compound  symmetry  case  functional  remark  result
Hf4TiS5Se5  P3m1, #156  -  r²SCANh  -  calculated smallest direct gap 0.898 eV
C22H12N2O2S  P-1, #2  at 4 GPa  HSE06+D3(BJ)  -  calculated smallest direct gap 1.123 eV
magnesium cadmium zinc oxide MgCd2Zn2O5  I-4m2, #119  (001) in-plane biaxial strain of +1.6%  hybrid DFT (HSE06)  -  calculated smallest direct gap 1.963 eV; median energy of the optical transitions 8.521 eV
InSiS3  P-31m, #162  -  DD-r²SCANH  -  calculated smallest direct gap 3.310 eV
lead magnesium selenide Pb3Mg2Se5  R-3m, #166  (11-20) in-plane biaxial strain of -1%  hybrid DFT (HSE06)  -  calculated smallest direct gap 1.005 eV; energy relative to the unstrained cell 1.661 meV/atom; mean in-plane stress, positive in tension -1.022 GPa
calcium niobium oxide Ca2Nb2O7  C2/m, #12  -  hybrid DFT (HSE06)  -  calculated smallest direct gap 5.882 eV
Cd7Se3Te4  R3m, #160  [1-100], [0001] shear strain component = +3.6%  DFT-PBEsol  doubtful: the gap is so narrow that the bands may be crossed or inverted  calculated smallest direct gap 0.115 eV
Ba2AuP  R3m  -  hybrid DFT (HSE06)  -  calculated smallest direct gap 1.457 eV; shear modulus (Hill average) 12.79 GPa; Young's modulus (Hill average) 32.66 GPa; elastic constant C11 44.38 GPa; elastic constant C12 18.15 GPa; elastic constant C13 13.89 GPa